First-principles data

According to PBE0-D3(BJ), the gas-phase reaction MnEt(CO)5 → MnEt(CO)4 + CO has a reactant Mn-C distance to the leaving group of 1.833 Å, a sum of Wiberg-Mayer bond orders to the leaving ligand of 0.74, a reciprocal of the compliance constant of the bond that breaks of 262 N/m, a Bader charge of the leaving ligand in the reactant of -0.14 e and an unrelaxed electronic dissociation energy of 190 kJ mol⁻¹. At the PBE0-D3(BJ) level, the gas-phase reaction Mn(SiH3)(CO)5 → Mn(SiH3)(CO)4 + CO shows a reactant Mn-C distance to the leaving group of 1.829 Å, a sum of Wiberg-Mayer bond orders to the leaving ligand of 0.76, a reciprocal of the compliance constant of the bond that breaks of 277 N/m, a Bader charge of the leaving ligand in the reactant of -0.17 e and an unrelaxed electronic dissociation energy of 213 kJ mol⁻¹. According to PBE0-D3(BJ), the gas-phase reaction MnCp(CO)2(PH3) → MnCp(CO)(PH3) + CO has a reactant Mn-C distance to the leaving group of 1.764 Å, a sum of Wiberg-Mayer bond orders to the leaving ligand of 1.08, a reciprocal of the compliance constant of the bond that breaks of 350 N/m, a Bader charge of the leaving ligand in the reactant of -0.31 e and an unrelaxed electronic dissociation energy of 245 kJ mol⁻¹. At the PBE0-D3(BJ) level, the gas-phase reaction MnCp(C2H4)(CO)2 → MnCp(C2H4)(CO) + CO shows a reactant Mn-C distance to the leaving group of 1.763 Å, a sum of Wiberg-Mayer bond orders to the leaving ligand of 1.02, a reciprocal of the compliance constant of the bond that breaks of 347 N/m, a Bader charge of the leaving ligand in the reactant of -0.25 e and an unrelaxed electronic dissociation energy of 214 kJ mol⁻¹. According to PBE0-D3(BJ), the gas-phase reaction MnCp(vtms)(CO)2 → MnCp(vtms)(CO) + CO (vtms: vinyltrimethylsilane) has a reactant Mn-C distance to the leaving group of 1.763 Å, a sum of Wiberg-Mayer bond orders to the leaving ligand of 1.02, a reciprocal of the compliance constant of the bond that breaks of 348 N/m, a Bader charge of the leaving ligand in the reactant of -0.26 e and an unrelaxed electronic dissociation energy of 215 kJ mol⁻¹.